DFT-PBEsol predicts that CsLiCu2Br4 (I222) has a mean electron mass of 0.55 electron masses.
DFT-r2SCAN gives CdSnGe2O6 (C2/c, monoclinic) a mean electron mass of 0.93 electron masses.
r2SCAN+D3(BJ)-ATM gives GaAl2BN4 (I-4, tetragonal) a mean electron mass of 0.45 electron masses.
r2SCAN+SOC predicts that an ultrathin sheet of ordered W0.2Mo0.8Se2 (Cm, monoclinic) (number of layers: 1) has a mean electron mass of 0.44 electron masses.
DFT-HSE06 predicts that MoBiF6 (R-3) has a mean electron mass of 0.79 electron masses.
r2SCAN+D3(BJ) predicts that an ultrathin sheet of AgBSe2 (P-1, triclinic) (2-layer slab) has a mean electron mass of 0.41 electron masses.
DFT-PBEsol gives ordered GeSe0.25Te0.75 (P2/c, monoclinic) (remark: doubtful: the gap is so narrow that the bands may be inverted) a mean electron mass of 0.05 electron masses.
r2SCAN+rVV10 gives SnGeSe3 (P2_1/c, monoclinic) a mean electron mass of 0.56 electron masses.
rev-vdW-DF2 predicts that W4S6TeSe (Pm, monoclinic) has a mean electron mass of 0.44 electron masses.
DFT-HSE06 gives Sr2OPo (P4/nmm) a mean electron mass of 0.33 electron masses.
DFT-PBEsol predicts that Ba2CaPbSe4 (P2/m, monoclinic) (remark: doubtful) has a mean electron mass of 0.44 electron masses.
DFT-PBEsol predicts that Sr3STeSe (P2/m, monoclinic) (remark: doubtful) has a mean electron mass of 0.36 electron masses.
DFT-HSE06 predicts that BaScAuTe3 (Cmcm) has a mean electron mass of 0.67 electron masses.
DFT-r2SCAN predicts that LiCu2TaS4 (P-42m, tetragonal) has a mean electron mass of 1.09 electron masses.
rev-vdW-DF2 predicts that Ba4SbTe2Br (I4/mmm, tetragonal) (remark: doubtful) has a mean electron mass of 0.36 electron masses.
DFT-r2SCAN gives CsRbPdS2 (Imm2, orthorhombic) a mean electron mass of 1.09 electron masses.
AM05 predicts that Hf2ZrSnO8 (P-42m, tetragonal) has a mean electron mass of 0.88 electron masses.
DFT (LDA) gives B5As3Sb2 (C2, monoclinic) a mean electron mass of 0.28 electron masses.
DFT-r2SCAN predicts that Ti3Fe5RuSi3 (Imm2, orthorhombic) (remark: doubtful) has a mean electron mass of 2.09 electron masses.
r2SCAN+D3(BJ) predicts that a sheet of 2H-WS2 (P63/mmc) (4 layers) has a mean electron mass of 0.57 electron masses.
DFT-PBEsol gives Cd3Zn3Te2S2Se2 (Cm, monoclinic) (remark: doubtful: the gap is so narrow that the bands may be inverted) a mean electron mass of 0.07 electron masses.
DFT-PBEsol gives MgCd2ZnO4 (C2/m, monoclinic) a mean electron mass of 0.17 electron masses.
r2SCAN+D3(BJ) gives an ultrathin sheet of Bi3Sb3S4Te5 (P1, triclinic) (2-layer slab) a mean electron mass of 0.16 electron masses.
DFT-r2SCAN gives GeC (P4_2/mnm, tetragonal) (remark: doubtful) a mean electron mass of 0.38 electron masses.
mTASK gives Ge2Bi2S5 (P-3m1, trigonal) a mean electron mass of 0.26 electron masses.
r2SCAN+D3(BJ) predicts that YMoN3 (Pmc21) has a mean electron mass of 1.17 electron masses.
DFT-PBEsol predicts that CuNbO3 (P-1, triclinic) has a mean electron mass of 1.31 electron masses.
DFT-PBEsol predicts that ordered Ta1.5Nb0.5O5 (Pm, monoclinic) has a mean electron mass of 0.72 electron masses.
DFT-PBEsol gives Ag2Ga2SSe3 (C2, monoclinic) a mean electron mass of 0.07 electron masses.
r2SCAN+D3(BJ) gives HfS3 (P21/m) a mean electron mass of 0.65 electron masses.
DFT-PBEsol gives Rb6Li2Ag4BiSb3 (Cm, monoclinic) a mean electron mass of 0.34 electron masses.
DFT-r2SCAN gives Y2MnAsO8 (I-4m2, tetragonal) (remark: doubtful) a mean electron mass of 2.49 electron masses.